| Formula | Space group | Case | Theory | Remark | Result |
|---|---|---|---|---|---|
| Pt grown pseudomorphically on W(110) | - | - | DFT (PBEsol) | the same calculation in r2SCAN+rVV10 missed its lab check on wetting | layer 1 addition energy per atom, relative to the equilibrium bulk metal (negative: wets) -1.03 eV; energy per atom to add ML 2, referenced to strain-free bulk metal 0.05 eV; energy per atom to add ML 3, referenced to strain-free bulk metal 0.20 eV; areal energy cost of depositing the first monolayer from the bulk metal (negative if favorable) -2.34 J/m²; energy per film atom to move the first monolayer from on top of the substrate to just below its top layer 0.95 eV |
| Si(111), with one H on each top Si atom | - | etch step (*Si)SiF3 + HF(g) → *SiH + SiF4(g) (HF breaking the last Si-Si back bond), 1.15 nm² cell | RPBE//r²SCAN+rVV10 | r2SCAN+rVV10 missed its lab check on barriers | activation barrier relative to the adsorbed state 1.67 eV; energy of the transition state relative to the isolated reactants 1.64 eV; energy barrier of the back reaction from the adsorbed products 2.85 eV |
| monoclinic HfO2 | #14 | F_O–Si_Hf pair, minimum-energy configuration at every charge state | hybrid DFT (HSE06) | not checked against measurements | V_rel (q = 0) 1.6 Å3 |
| PtAl | #198 | freestanding [110]-oriented nanowire, 1.5 nm in diameter,, 84 atoms/cell, cell formula Al42Pt42 | DFT (r2SCAN) | magnetic here, unlike the bulk, perhaps spuriously | mean relative bond-length change Δd/d_0 on relaxing the ideal bulk-truncated structure -0.9 %; maximum transverse internuclear separation d_max in the wire 13.9 Å |
| atomic O adsorbed on Rh(211) precovered with 16.9 O per nm² | - | 1.07 nm² cell | rev-vdW-DF2 | the surface itself rearranges; an adsorbed state may be short-lived; the layer has a lower arrangement that the search missed; may include a further rebuilding of the surface; the layer is metastable | closest O(ads)–Rh(surf) contact 1.96 Å |
| Li2PdSb | F-43m | r2SCAN structure | hybrid DFT (HSE06) | - | Fermi velocity averaged over the Fermi surface 9.85 ×10⁵ m/s |
| single Mo adatom on the Cu(111) surface whose outermost layer is one-quarter Ta | - | - | transition-state theory on PBEsol | not checked against measurements; the adatom is metastable, as it's lower once it enters or rearranges the surface; the adatom is partly embedded, or the surface buckles under it; functionals disagree on its spin; the added element's arrangement is assumed; the prefactor is assumed, and may be tenfold off | atomic exchange rate per path, adatom with surface atom, at 25 °C 5000 s⁻¹; atomic exchange rate per path, adatom with surface atom, at 100 °C 420000 s⁻¹; atomic exchange rate per path, adatom with surface atom, at 250 °C 7.2e+07 s⁻¹; atomic exchange rate per path, adatom with surface atom, at 400 °C 1.3e+09 s⁻¹ |
| an N dangling bond (backed by two Si) with added F near the interface of Si4O5N2 on Si(001) | - | 4.5 Å into the amorphous Si4O5N2 from interface 2 | HISS | one site in one model; the site was built around H, so may be tight; a lower structure may be missing; not checked against measurements | passivation reaction energy ΔE_r (products minus reactants, F2 molecules as the atom reservoir, E_F at mid-gap of Si) -1.36 eV; reaction energy for passivation by HF with release of 1/2 H2 (E_F at Si mid-gap, negative = exothermic) 1.68 eV |
| the gas-phase reaction TeH(SiH3) → TeH + SiH3 | - | - | ωB97M(2)//PBE0-D3(BJ) | spin-orbit coupling is treated only roughly | DH_298 (bond dissociation enthalpy) 264.7 kJ/mol |
| OH/H2O-terminated GaN(0001) (3:1, one ligand on every top Ga) after HF adsorption at 7.6 nm⁻² | - | surface area of 1.05 nm² per cell | r²SCAN+rVV10 | a rebuilt layer, which a real surface needn't reach; the polar slab has an unscreened field; the starting surface has a lower form | initial-state mean Bader charge of the surface nitrogen atoms that go on to bond 1 added H -1.66 e; average Bader charge on surface N atoms with 1 added H, after surface modification -1.50 e; average initial length of the N–Ga back bonds left unbroken by the modification, for surface N atoms that bond to 1 added H 1.943 Å; avg. N-Ga back bond length, modified surface, intact bonds, surface N with 1 added H 1.955 Å |
| amorphous InGaZnO4 | - | O atom (bonded to 2 In, 1 Ga and 1 Zn; 3.03 Å from the defect) at an O vacancy (charge +2; the missing O was bonded to 1 Ga and 2 Zn; nearest metals Zn at 2.6 Å, Zn at 2.8 Å, Zn at 2.9 Å, Ga at 2.9 Å and Ga at 3.5 Å) | LAK on r²SCAN geometries | such values missed their lab check; a learned potential made the glass | NQCC C_Q for ¹⁷O -4.54 MHz |
| AlAs | - | P_Al, electrically neutral | DFT (PBEsol) | from a small supercell, whose images affect the defect strongly | radial distance R of the 4 nearest As atoms from P 2.51 Å |
| gaseous GeHI3 | - | name: triiodogermane | CCSD(T)//ωB97X-D3(BJ) | - | vertical ionization energy 9.46 eV |
| bare TiN(100) | - | reaction Ru(PhEt)(Et-chd) → Ru(PhEt)* + Et-chd* (Ru(PhEt)(Et-chd) = (1-ethyl-1,4-cyclohexadiene)(ethylbenzene)ruthenium) at a full inhibitor layer of 3-hexyne (bound by hexyne → C6H9* + ½ H2; 2.8 per nm²), less one molecule per cell,, 1.78 nm² cell | r²SCAN+rVV10 | not checked against measurements | ΔE_r for forming the adsorbed products from the non-interacting reactants -1.33 eV |
| gas-phase ion-pair formation e⁻ + SiF4(NMe3) → SiF3(NMe3)⁺ + F⁻ + e⁻ | - | - | B2GP-PLYP-D3(BJ)//ωB97X-D3(BJ) | not checked against measurements | thermodynamic threshold energy at 0 K 8.18 eV |
| the reaction TaNI* → TaI* + N* on N-terminated ε-TaN(10-11) | - | - | r²SCAN+rVV10//rev-vdW-DF2 | this method puts whole depositions too far uphill | Δ_rE for separately adsorbed species 1.04 eV |